DFT results

* As2GaIn, recoil event initiated on the arsenic sublattice, CuAu-ordered zinc blende structure, bonded to 2 Ga and 2 In, 144-atom cell at 0 K, kicked along [1 -0.03 0.14], 47° from pointing at a bonded neighbour, on a line that passes 1.8 Å from the Ga atom 4.5 Å ahead, one trajectory after a recoil of 11.9 eV: r²SCAN molecular dynamics number of surviving As vacancies 1, number of surviving Ga vacancies 0.00, number of surviving In vacancies 0.00, residual misplaced atom count (interstitial, shifted or anti-site) 2, number of replacement atoms (excluding antisites) 0.00, final PKA displacement 3.6 Å